A15 Mo3Ge (space group Pm-3n, cubic), Sn at the Mo position, sublattice concentration 1/24
functional: PET-MAD-S 1.6 (machine-learned potential)
substitution energy: 2.83 eV

trirutile LiNbWO6
functional: optB88-vdW
remark: doubtful: it includes the strain energy of another functional's geometry
E_f: -2.67 eV per atom

LaY4Se5 (space group R-3m, rhombohedral), neutral interstitial H, 30-atom host supercell, chemical potentials taken from the elemental phases
functional: BLYP
remark: doubtful: it includes the strain energy of another functional's geometry
defect formation enthalpy ΔHf: 0.04 eV

TaAu (110) surface (space group P4/mmm, tetragonal), 12.2 Å slab
functional: rMS-RPBEl
N(E) within ~0.2 eV of EF: 0.810 states/eV per atom

ThCo, (001) thin film, ~8 Å thick, outermost Co replaced by Ru
functional: DFT-PBEsol
average distance from each atom to its closest neighbor: 2.645 angstrom
separation of the outermost nuclei along the surface normal: 5.851 angstrom
nearest-neighbour distance from a substitution site to the rest of the slab: 2.641 angstrom

MgCd2HgTe4, (11-20) thin film, ~9 Å thick, outermost Te replaced by Se
functional: HSEsol
EA: 4.16 eV

O3-LiTiS2, Br at the S position, 12.5% Br-doped
functional: PBEsol+SOC
N(E) within ~0.4 eV of EF: 0.555 states/eV per atom

TiBr2 (space group C2/m)
functional: HISS
calculated HOMO-LUMO gap: 0.543 eV

D022 NbPd3, Al at the Nb position, sublattice concentration 1/9
functional: PET-MAD-S 1.6 (machine-learned potential)
substitution energy: -0.78 eV

BeHg2PbS4 (space group P-42m, tetragonal)
functional: hybrid DFT (HSE06)
median energy of optical transitions: 5.378 eV

ScPdNi4 (space group F-43m, cubic), neutral Ni antisite on the Pd site, 24-atom supercell
functional: hybrid DFT (HSE06)
N(E) within ~0.4 eV of EF: 0.687 states/eV per atom

Si (space group C2/m, monoclinic), Al at a substitutional site (site 1 of 4), 6.25% Al-doped
functional: GFN1-xTB (tight binding)
calculated HOMO-LUMO gap: 0.000 eV

Mg2V2O7 (space group C2/c, monoclinic), Au at the Mg position, sublattice concentration 1/8
functional: r²SCAN+D3(BJ)
total spin moment ms of the cell: 1 μB
largest atomic spin magnetic moment: 0.472 μB

Mg2Pb3S3Se2 (11-20) surface (space group R-3m, rhombohedral), 6.0 Å slab
functional: hybrid DFT (HSE06)
calculated energy band gap: 0.82 eV

Ca2Cu3ZnGe4 (space group P-4m2, tetragonal), neutral Ge vacancy (site 3 of 3), 30-atom host supercell, chemical potentials taken from the elemental phases
functional: DFT (r2SCAN)
defect formation enthalpy ΔHf: 2.07 eV

delta-WN (space group P-6m2, hexagonal), B at the N position, 5.56% B-doped
functional: DFT (r2SCAN)
lattice parameter a: 2.865 angstrom
lattice constant c: 2.877 angstrom
average distance from the dopant site to its 6 nearest neighbors: 2.197 angstrom
volume change per atom: 0.452 %